Computed values

r²SCAN run on amorphous In-Ga-Zn-O (In:Ga:Zn = 3:2:1), O atom (bonded to 2 In and 1 Ga; 3.20 Å from the defect) at an O vacancy holding one H (charge -1; as H on metal; the missing O was bonded to 2 In and 1 Ga; nearest metals In at 1.9 Å, In at 2.1 Å, Ga at 2.4 Å, Ga at 3.3 Å and Ga at 3.4 Å) (remark: not checked against measurements; a learned potential made the glass; it may ionize in a larger cell; metals trap two of the electrons, and in HSE06 such forms are almost never as stable as charge +1; without the cell's charged background, about 0.2 eV higher per unit of positive charge; with the core hole its sign may differ) finished: O 1s BE shift (initial state only) vs. mean O BE of the defect-free film = -0.05 eV, initial-state chemical shift of the O 1s XPS binding energy from the same atom's defect-free value = -0.02 eV
r2SCAN+rVV10 run on bilayer of WSSe (Se-W-S from the bottom) on WSSe (S-W-Se from the bottom) with its upper layer shifted 1/6 of the cell's long diagonal from AbA AbA stacking, under a vertical pressure of 4 GPa, sites lettered from the bottom, anions in capitals, AbA BcB is at 1/3 (remark: not checked against measurements) finished: relative enthalpy ΔH with respect to AbA BcB stacking = 106.49 meV per unit cell, interlayer separation measured between the facing planes of atoms = 3.265 Å, electrostatic potential offset between vacuum plateaus (top minus bottom) = -14.9 mV
r2SCAN+rVV10 run on amorphous HfOF2 model, reaction Hf* + 4 F* + 3 Ga(NMe2)3(g) → Hf vacancy + HfF(NMe2)3(g) + 3 GaF(NMe2)2(g) at a top Hf atom (originally bonded to 6 F), A = 1.39 nm² per surface cell (remark: this method missed its lab check on which materials etch; one site of one small amorphous model) finished: overall reaction energy per atom removed = 4.19 eV
r2SCAN-D4/SMD//B3LYP-D4 run on Mo–N bond scission in MoO2(OH)-NHMoO2OH (oxidized Mo nitride surface cluster) by aqueous H2O2 with retention of the O–O bond, microsolvated by 3 extra waters, 1 mol/L etchant, metal binds the entering ligand first (remark: this method missed its lab check; includes the metal's uptake of water; the metal may hold too few waters; forms with a further bridge, which can be much lower, were left out) finished: Gibbs free energy change from the separated reactants to the product complex at 25 °C = -113.7 kJ/mol
LC-ωPBE-D3(BJ)/SMD//B3LYP-D4 with no outer waters run on aqueous conversion of [Ce(SO4)(H2O)7]²⁺ (tricapped trigonal prismatic, singlet, ligand bound by 2 sulfuryl O) to [Ce(SO4)(H2O)7]²⁺ (square antiprismatic, singlet, ligand bound by 1 sulfuryl O), ligand, in any protonation state: sulfate (remark: not checked against measurements) finished: standard Gibbs energy difference (products − reactants) at 25 °C = -2.9 kJ/mol
r²SCAN run on gallium zinc oxide (amorphous, 1 Ga per 1 Zn), O atom (bonded to 3 Ga; 2.95 Å from the defect) at an O vacancy (charge +2; the missing O was bonded to 2 Ga and 1 Zn; nearest metals Ga at 1.9 Å, Zn at 2.0 Å, Ga at 2.7 Å, Ga at 3.3 Å and Zn at 3.4 Å) (remark: such values missed their lab check; a learned potential made the glass) finished: NQCC C_Q for ¹⁷O = 5.95 MHz, asymmetry ηQ of the quadrupole coupling tensor = 0.49
r2SCAN on HSE06 geometries run on Si-I, pair made of substitutional C and substitutional Te, charge +1, spin 1/2, about C3v symmetry, nucleus: Si with 4 Si at 2.35 to 2.36 Å, 8.29 Å from the atom with the most spin, mean of 3 alike (remark: sensitive to the k-mesh; the isotropic part lacks core polarization) finished: Si-29 contact hyperfine constant = -5.43 MHz, b(²⁹Si) (A∥ = a + 2b) = -0.38 MHz
ωB97X-D3(BJ) run on gaseous W(CO)4(py)⁻, doublet, anion of: tetracarbonyl(pyridine)tungsten finished: min. W-C distance (centre to ligand) = 1.954 Å, largest W–C separation between centre and ligand = 2.034 Å, R_W–N = 2.143 Å, smallest ∠(C–W–C) = 85 deg, θ_max(C–W–C) = 168 deg, θ_min(C–W–N) = 96 deg
r²SCAN run on In2O3 with an amorphous structure, In atom (bonded to 5 O and 1 H; to 6 O without the defect; 2.17 Å from the defect) at an O vacancy holding two H (charge 0; as two H on metals; the missing O was bonded to 4 In; nearest metals In at 2.0 Å, In at 2.2 Å, In at 2.3 Å, In at 2.4 Å and In at 3.3 Å) (remark: not checked against measurements; a learned potential made the glass; with the core hole its sign may differ) finished: In 1s BE shift (initial state only) vs. mean In BE of the defect-free film = 0.08 eV, initial-state chemical shift of the In 1s XPS binding energy from the same atom's defect-free value = 0.39 eV
r²SCAN run on interfacial F at coincident Ru(0001)/low-quartz SiO2(0001) (O-terminated), interfacial solute density of one atom per 0.82 nm², 13:4 surface cells in coincidence at 13.9°, SiO2 side strained by -0.9% and -0.9% (remark: this method missed its lab check; an idealized interface, with no sites tried inside the SiO2; a lower, rearranged form isn't counted; may depend strongly on the coverage; the fracture surfaces are metastable; the bare oxygen-rich face may have a lower form) finished: Rice-Wang change in cleavage work per impurity atom (negative when embrittling), impurity left on the Ru side of the cleaved interface = -1.01 eV, ΔW_sep (solute on the Ru fracture surface) = -0.20 J/m²
PBEsol run on bare Pt(111), band of the antisymmetric Mo-Cl stretch of Cl bonded to Mo (one mode per cell) at the reacting site after the step MoO2Cl2 → MoOCl2* + O*, 1.1 nm² cell (remark: not checked against measurements; the product may have lower forms) finished: IR band intensity per simulation cell (electric field along the surface normal) = 0.1 km/mol
PBEsol run on alpha-cristobalite SiO2 (101) surface carrying 4.9 × 10¹⁴ single silanols/cm², band of the bend of OH bonded to Si (mixed with the Si-O stretch of OH bonded to Si; the higher in wavenumber of 2 such; one mode per cell) at the reacting site after the step O-HfI3* + H2S → O-HfI2(SH)* + HI (earlier: HfI4 binds at O-H and loses I as HI), A_cell = 1.6 nm² (remark: not checked against measurements; the product may have lower forms) finished: IR band intensity per simulation cell (electric field along the surface normal) = 200 km/mol